Computed values

r2SCAN gives γ-CuTi-type TiAg a root-mean-square displacement of Ti along one axis at 0 K of 0.042 Å and a root-mean-square displacement of Ag along one axis at 0 K of 0.040 Å.

HSE06 with spin–orbit coupling predicts that conduction electrons in tungsten(VI) oxide [Cmcm] has a highest power factor normalised by the relaxation time at room temperature with a Seebeck coefficient of magnitude no less than 100 microvolts per K of 17 ×10¹⁰ W/(m K² s).

r2SCAN and r2SCAN+rVV10 gives YAlTe3 [Ama2] a wavenumber of the highest-lying longitudinal polar phonon of 357 cm^-1.

r2SCAN+rVV10 predicts that BaAl4Se7 [Pc] (at 300 K) has a median mean free path Λ of thermal energy carriers of 1.5 nm, a median group velocity vg of the heat carriers of 0.91 km/s and a median relaxation time τ of the heat carriers of 2.1 ps.